Simulation summary

When Rb2BaHgCl6 [P21/c] is calculated with r2SCAN+rVV10, the principal component of the electric field gradient at the rubidium site is -2.16 ×10²¹ V/m², the Rb quadrupolar asymmetry parameter ηQ is 0.31, the Rb quadrupolar coupling constant CQ (absolute value) is 6.97 MHz, the highest pure quadrupole resonance frequency of rubidium is 3.54 MHz, the principal component of the electric field gradient at the barium site is 1.32 ×10²¹ V/m² and the Ba quadrupolar asymmetry parameter ηQ is 0.83.
When Mo6ZnSi [Pm-3] is calculated with r2SCAN, the principal component of the electric field gradient at the molybdenum site is 8.68 ×10²¹ V/m², the Mo quadrupolar asymmetry parameter ηQ is 0.44, the Mo quadrupolar coupling constant CQ (absolute value) is 4.62 MHz, the highest pure quadrupole resonance frequency of molybdenum is 1.34 MHz, the principal component of the electric field gradient at the zinc site is 0.00 ×10²¹ V/m² and the principal component of the electric field gradient at the silicon site is 0.00 ×10²¹ V/m².
When MgZrRh [Pnma] is calculated with r2SCAN, the principal component of the electric field gradient at the magnesium site is -0.68 ×10²¹ V/m², the Mg quadrupolar asymmetry parameter ηQ is 0.61, the Mg quadrupolar coupling constant CQ (absolute value) is 3.25 MHz, the highest pure quadrupole resonance frequency of magnesium is 0.918 MHz, the principal component of the electric field gradient at the zirconium site is 1.77 ×10²¹ V/m² and the Zr quadrupolar asymmetry parameter ηQ is 0.33.
We ran r2SCAN+U on Ni2Fe3Sn(PO4)6 [R3] and found that its principal component of the electric field gradient at the tin site is 0.81 ×10²¹ V/m² and its Sn quadrupolar asymmetry parameter ηQ is 0.00.
We ran r2SCAN+rVV10 on CsRb4CuO2Se [P4/mmm] and found that its principal component of the electric field gradient at the oxygen site is 5.22 ×10²¹ V/m², its O quadrupolar asymmetry parameter ηQ is 0.00, its O quadrupolar coupling constant CQ (absolute value) is 3.23 MHz, its highest pure quadrupole resonance frequency of oxygen is 0.970 MHz, its principal component of the electric field gradient at the selenium site is 2.17 ×10²¹ V/m² and its Se quadrupolar asymmetry parameter ηQ is 0.00.
When InGa4S7 [Pmn21] is calculated with r2SCAN+rVV10, the principal component of the electric field gradient at the indium site is 2.99 ×10²¹ V/m², the In quadrupolar asymmetry parameter ηQ is 1, the In quadrupolar coupling constant CQ (absolute value) is 55.7 MHz and the highest pure quadrupole resonance frequency of indium is 8.49 MHz.
We ran r2SCAN+U on NaCoH2BP2O9 [P21/c] and found that its principal component of the electric field gradient at the sodium site is 0.87 ×10²¹ V/m², its Na quadrupolar asymmetry parameter ηQ is 0.49, its Na quadrupolar coupling constant CQ (absolute value) is 2.18 MHz, its highest pure quadrupole resonance frequency of sodium is 1.13 MHz, its principal component of the electric field gradient at the cobalt site is 8.90 ×10²¹ V/m² and its Co quadrupolar asymmetry parameter ηQ is 0.69.
When Ta14NbRh [Cmmm] is calculated with r2SCAN, the principal component of the electric field gradient at the niobium site is 8.57 ×10²¹ V/m², the Nb quadrupolar asymmetry parameter ηQ is 0.36, the Nb quadrupolar coupling constant CQ (absolute value) is 66.3 MHz, the highest pure quadrupole resonance frequency of niobium is 10.9 MHz, the principal component of the electric field gradient at the rhodium site is 1.78 ×10²¹ V/m² and the Rh quadrupolar asymmetry parameter ηQ is 0.53.
When HfNbO4 [P21/c] is calculated with r2SCAN, the principal component of the electric field gradient at the hafnium site is 20.3 ×10²¹ V/m², the Hf quadrupolar asymmetry parameter ηQ is 0.14, the Hf quadrupolar coupling constant CQ (absolute value) is 1653 MHz, the highest pure quadrupole resonance frequency of hafnium is 354 MHz, the principal component of the electric field gradient at the niobium site is -5.50 ×10²¹ V/m² and the Nb quadrupolar asymmetry parameter ηQ is 0.37.
When MgZrZnIn [Pmmm] is calculated with r2SCAN, the principal component of the electric field gradient at the magnesium site is 1.48 ×10²¹ V/m², the Mg quadrupolar asymmetry parameter ηQ is 0.11, the Mg quadrupolar coupling constant CQ (absolute value) is 7.13 MHz, the highest pure quadrupole resonance frequency of magnesium is 2.13 MHz, the principal component of the electric field gradient at the zirconium site is -1.70 ×10²¹ V/m² and the Zr quadrupolar asymmetry parameter ηQ is 0.80.
We ran r2SCAN on Mg2InSn [P4/mmm] and found that its principal component of the electric field gradient at the magnesium site is 0.04 ×10²¹ V/m², its Mg quadrupolar asymmetry parameter ηQ is 0.50, its Mg quadrupolar coupling constant CQ (absolute value) is 0.206 MHz, its highest pure quadrupole resonance frequency of magnesium is 0.059 MHz, its principal component of the electric field gradient at the indium site is -5.53 ×10²¹ V/m² and its In quadrupolar asymmetry parameter ηQ is 0.00.
We ran r2SCAN on Zr3TiIn [Cmcm] and found that its principal component of the electric field gradient at the titanium site is 0.67 ×10²¹ V/m², its Ti quadrupolar asymmetry parameter ηQ is 0.47, its Ti quadrupolar coupling constant CQ (absolute value) is 4.00 MHz, its highest pure quadrupole resonance frequency of titanium is 0.839 MHz, its principal component of the electric field gradient at the indium site is 6.48 ×10²¹ V/m² and its In quadrupolar asymmetry parameter ηQ is 0.67.
We ran r2SCAN+rVV10 on Sb2Se [C2/m] and found that its principal component of the electric field gradient at the selenium site is 18.9 ×10²¹ V/m² and its Se quadrupolar asymmetry parameter ηQ is 0.28.
When K3Sr(PO4)2 [C2/m] is calculated with r2SCAN, the principal component of the electric field gradient at the strontium site is -3.03 ×10²¹ V/m², the Sr quadrupolar asymmetry parameter ηQ is 0.56, the Sr quadrupolar coupling constant CQ (absolute value) is 22.3 MHz, the highest pure quadrupole resonance frequency of strontium is 3.62 MHz, the principal component of the electric field gradient at the phosphorus site is 0.81 ×10²¹ V/m² and the P quadrupolar asymmetry parameter ηQ is 0.19.
We ran r2SCAN on CaFe12B6 [R-3m] and found that its principal component of the electric field gradient at the calcium site is -2.14 ×10²¹ V/m², its Ca quadrupolar asymmetry parameter ηQ is 0.00, its Ca quadrupolar coupling constant CQ (absolute value) is 2.11 MHz, its highest pure quadrupole resonance frequency of calcium is 0.452 MHz, its principal component of the electric field gradient at the boron site is 0.92 ×10²¹ V/m² and its B quadrupolar asymmetry parameter ηQ is 0.50.
When KCrF3 [C2/m] is calculated with r2SCAN+U, the principal component of the electric field gradient at the potassium site is -0.85 ×10²¹ V/m², the K quadrupolar asymmetry parameter ηQ is 0.29, the K quadrupolar coupling constant CQ (absolute value) is 1.24 MHz and the highest pure quadrupole resonance frequency of potassium is 0.630 MHz.
We ran r2SCAN+rVV10 on AuAlSe2 [P21/m] and found that its principal component of the electric field gradient at the aluminum site is -2.18 ×10²¹ V/m², its Al quadrupolar asymmetry parameter ηQ is 0.25, its Al quadrupolar coupling constant CQ (absolute value) is 7.74 MHz and its highest pure quadrupole resonance frequency of aluminum is 2.29 MHz.
When NbS2Br2 [C2/m] is calculated with r2SCAN+rVV10, the principal component of the electric field gradient at the niobium site is 6.70 ×10²¹ V/m², the Nb quadrupolar asymmetry parameter ηQ is 0.20, the Nb quadrupolar coupling constant CQ (absolute value) is 51.8 MHz, the highest pure quadrupole resonance frequency of niobium is 8.61 MHz, the principal component of the electric field gradient at the bromine site is -26.2 ×10²¹ V/m² and the Br quadrupolar asymmetry parameter ηQ is 0.78.
We ran r2SCAN+rVV10 on MnPt3Se8 [R-3m] and found that its principal component of the electric field gradient at the manganese site is 1.36 ×10²¹ V/m², its Mn quadrupolar asymmetry parameter ηQ is 0.01, its Mn quadrupolar coupling constant CQ (absolute value) is 10.8 MHz and its highest pure quadrupole resonance frequency of manganese is 3.25 MHz.
We ran r2SCAN+U on ZnFeRhO4 [Imma] and found that its principal component of the electric field gradient at the zinc site is -1.19 ×10²¹ V/m², its Zn quadrupolar asymmetry parameter ηQ is 0.45, its Zn quadrupolar coupling constant CQ (absolute value) is 3.50 MHz, its highest pure quadrupole resonance frequency of zinc is 1.01 MHz, its principal component of the electric field gradient at the iron site is 0.91 ×10²¹ V/m² and its Fe quadrupolar asymmetry parameter ηQ is 0.73.
When NbVPd2 [P4/mmm] is calculated with r2SCAN, the principal component of the electric field gradient at the niobium site is -1.80 ×10²¹ V/m², the Nb quadrupolar asymmetry parameter ηQ is 0.02, the Nb quadrupolar coupling constant CQ (absolute value) is 13.9 MHz, the highest pure quadrupole resonance frequency of niobium is 2.32 MHz, the principal component of the electric field gradient at the vanadium site is -2.73 ×10²¹ V/m² and the V quadrupolar asymmetry parameter ηQ is 0.16.
We ran r2SCAN+U on YCu2F6 [C2/m] and found that its principal component of the electric field gradient at the yttrium site is -5.37 ×10²¹ V/m², its Y quadrupolar asymmetry parameter ηQ is 0.48, its principal component of the electric field gradient at the copper site is -8.72 ×10²¹ V/m², its Cu quadrupolar asymmetry parameter ηQ is 0.73, its Cu quadrupolar coupling constant CQ (absolute value) is 46.4 MHz and its highest pure quadrupole resonance frequency of copper is 25.2 MHz.
We ran r2SCAN on SrCu2SeS [Cmcm] and found that its principal component of the electric field gradient at the strontium site is 7.46 ×10²¹ V/m², its Sr quadrupolar asymmetry parameter ηQ is 0.28, its Sr quadrupolar coupling constant CQ (absolute value) is 55.0 MHz, its highest pure quadrupole resonance frequency of strontium is 9.11 MHz, its principal component of the electric field gradient at the copper site is -3.80 ×10²¹ V/m² and its Cu quadrupolar asymmetry parameter ηQ is 0.22.
We ran r2SCAN+rVV10 on K2Tl2SnBr6 [C2/m] and found that its principal component of the electric field gradient at the potassium site is 0.60 ×10²¹ V/m², its K quadrupolar asymmetry parameter ηQ is 0.70, its K quadrupolar coupling constant CQ (absolute value) is 0.879 MHz, its highest pure quadrupole resonance frequency of potassium is 0.474 MHz, its principal component of the electric field gradient at the thallium site is -1.79 ×10²¹ V/m² and its Tl quadrupolar asymmetry parameter ηQ is 0.63.